Computed values

DFT-HSE06 run on RbK₂Ag₃Sb₂ (R3̄m, no. 166) finished: calculated electronic band gap = 1.74 eV
DFT-r2SCAN run on TiNbMoSi (P4mm) finished: cell volume per atom = 15.7 Å3/atom
DFT-r2SCAN run on IrRh₂Al₃ (P4/mmm, no. 123) finished: E_form = -1.13 eV atom⁻¹
DFT-r2SCAN run on NaAu3SnTe4 (P-43m) finished: cell volume per atom = 32.5 Å3/atom